DFT results

Within SevenNet-0 (machine-learned potential), KCuNb<sub>2</sub>O<sub>6</sub> (No. 155) is found to have a highest phonon frequency at q = 0 for the cell used in the calculation of 840.0 cm^-1.

ordered Hf<sub>0.5</sub>Zr<sub>0.5</sub>N (No. 12) was studied in PET-OMat-S (machine-learned potential), where its K<sub>0</sub> equals 245 GPa.